First-principles data

Q: What does r2SCAN on r2SCAN+rVV10 geometries give for a surface Si atom (bonded to 4 Ti and 2 Si, and to 2 C and Co of the adsorbate; level with the adsorbate-free surface's top heavy atom) beside intact adsorbed dicobalt hexacarbonyl tert-butylacetylene on pristine (001) facet of C54-type TiSi₂ (coverage 0.64 per nm²) (remark: the thin slab distorts; the surface is metastable, as it has a lower form; partly dissociated, with a bond stretched by over 18%)?
A: The ground-state QTAIM charge of Si is 0.33 e and the Bader charge on Si in the core-hole state, including the charge of the hole is -0.46 e.

Task: estimate the DFT (r2SCAN) result for a silicon–hafnium defect pair (Si_Al–Hf_Al) in alpha-Al₂O₃ (charge 0, atom: Si with 3 O at 1.72 Å, part of the defect).
Answer: Si Bader charge q (ground state) 2.00 e

Task: estimate the r2SCAN on r2SCAN+rVV10 geometries result for a Si atom (in ClH3NSi; bonded to H, N and Cl, and to O of the surface) of the adsorbed product of the step O-SiHCl2* + NH3 → O-SiHCl(NH2)* + HCl (earlier: SiHCl3 binds at O-H and loses Cl as HCl) on hydroxylated α-cristobalite SiO₂(101) (single silanols, 4.9 OH/nm²) (coverage 0.61 per nm²) (remark: the product may have lower forms).
Answer: ground-state QTAIM charge of Si 2.97 e, Bader charge on Si in the core-hole state, including the charge of the hole 2.71 e and screening electrons gained by the adsorbate with the core hole (Bader count, which overstates charge transfer) 0.23

Q: What does DFT (r2SCAN) give for interstitial Si in Ta4N3 [I4/mmm] (vacancy-ordered rock-salt structure)?
A: The q_Bader(Si) is -0.91 e, the Si magnetic moment is 0 Bohr magnetons, the relaxation volume is 13.8 Å³, the nearest Si–Ta separation is 2.34 Å and the nearest Si–N separation is 3.03 Å.

Q: What does DFT (r2SCAN) give for a chlorine–boron defect pair (Cl_C–B_C) in 4H-SiC (4H polytype, charge -2, on the C site with 4 Si at 1.88 to 1.90 Å and the C site with 4 Si at 1.89 Å)?
A: The Si Bader charge (one atom, 1.3 Å from the defect center) is 2.50 e, the Si Bader charge (mean of 2 atoms, 2.5 Å from defect centre) is 2.57 e, the Si Bader charge (one atom, 2.7 Å from the defect center) is 2.72 e, the C Bader charge (one atom, 2.7 Å from the defect center) is -2.81 e, the Si Bader charge (one atom, 3.0 Å from the defect center) is 1.93 e and the Si Bader charge (one atom, 3.3 Å from the defect center) is 2.56 e.

Task: estimate the DFT (r2SCAN) result for a silicon–silicon defect pair (Si_Y–Si_Y) in cubic Y₂O₃ [Ia3̄, cubic] (charge +2, on the Y site with 6 O at 2.25 to 2.33 Å, atom: Si with 4 O at 1.66 to 1.69 Å, part of the defect).
Answer: Si Bader charge q (ground state) 3.17 e

Q: What does r2SCAN on r2SCAN+rVV10 geometries give for a Si atom (bonded to 2 H and 2 Cl, and to 2 N of the surface) of intact adsorbed SiH2Cl2 on (101̄0) surface of β-Si₃N₄ with NH₂ and NH coverages of 4.5 and 4.5 nm⁻² (coverage 0.76 per nm²)?
A: The ground-state QTAIM charge of Si is 2.80 e, the Bader charge on Si in the core-hole state, including the charge of the hole is 2.08 e and the screening electrons gained by the adsorbate with the core hole (Bader count, which overstates charge transfer) is 0.46.

Q: What does r2SCAN on r2SCAN+rVV10 geometries give for a Si atom (in SiH3; bonded to 3 H, and to O of the surface) of the adsorbed product of the step SiH3(NiPr2) → SiH3* + NiPr2* on TiO₂(110) (rutile, clean surface) (coverage 0.87 per nm²) (remark: the product may have lower forms)?
A: The ground-state QTAIM charge of Si is 2.77 e, the Bader charge on Si in the core-hole state, including the charge of the hole is 2.25 e and the screening electrons gained by the adsorbate with the core hole (Bader count, which overstates charge transfer) is 0.31.

Task: estimate the r2SCAN on r2SCAN+rVV10 geometries result for a surface Si atom (bonded to 3 Si, and to C of the adsorbate; 1.9 Å below the adsorbate-free surface's top heavy atom) beside reacted CF2 (turned into C2H3F2 (with CH3 from the slab, on Si)) on Si(111) slab with every first-layer Si terminated by a single CH₃ (coverage 0.87 per nm²) (remark: other products may be lower).
Answer: ground-state QTAIM charge of Si 0.45 e and Bader charge on Si in the core-hole state, including the charge of the hole -0.79 e

Q: What does r2SCAN on r2SCAN+rVV10 geometries give for a Si atom (in Cl3Si; bonded to 3 Cl, and to 2 Ru of the surface) of the adsorbed product of the step Si2Cl6 → SiCl3* + SiCl3* (SiCl3 = trichlorosilyl) on Ru(0001) with one hcp-bound O atom per four top-layer Ru atoms (2×2 periodicity) (coverage 0.99 per nm²) (remark: the product may have lower forms)?
A: The ground-state QTAIM charge of Si is 2.17 e, the Bader charge on Si in the core-hole state, including the charge of the hole is 1.39 e and the screening electrons gained by the adsorbate with the core hole (Bader count, which overstates charge transfer) is 1.10.

Task: estimate the DFT (r2SCAN) result for a silicon–silicon defect pair (Si_Al–Si_Al) in 2H-AlN (charge 0, atom: Si with 3 N at 1.79 to 1.80 Å and 2 Al at 2.40 to 2.41 Å, part of the defect).
Answer: Si Bader charge q (ground state) 1.59 e

Task: estimate the r2SCAN on r2SCAN+rVV10 geometries result for a surface Si atom (bonded to 2 Si and Ge, and to C of the adsorbate; 0.4 Å below the adsorbate-free surface's top heavy atom) beside reacted Pt(MeCp)Me3 (split into C8H13Pt (on Ge and Si) and CH3 (on Si)) on bare Si0.5Ge0.5(100), with buckled dimers (p(2×2)) (coverage 0.82 per nm²) (remark: one random arrangement of the alloy; other products may be lower).
Answer: ground-state QTAIM charge of Si 0.83 e and Bader charge on Si in the core-hole state, including the charge of the hole -0.47 e

Q: What does DFT (r2SCAN) give for a silicon–aluminum defect pair (Si_B–Al_B) in h-BN [P6₃/mmc, hexagonal] (at the measured lattice, charge +1, atom: Si with 4 N at 1.63 to 1.98 Å, part of the defect)?
A: The Si Bader charge q (ground state) is 3.05 e.

Task: estimate the DFT (r2SCAN) result for silicon diffusion via vacancies in IrAl [Pm3̄m, cubic] (on Al's site, paired with a vacancy of Al).
Answer: Bader charge of Si in the lowest-energy configuration 1.23 e, local magnetic moment on Si in the most stable configuration 0 Bohr magnetons, relaxation volume in the lowest-energy state -8.4 Å³, d_min(Si-Ir) in the lowest-energy configuration 2.50 Å and d_min(Si-Al) in the lowest-energy configuration 3.01 Å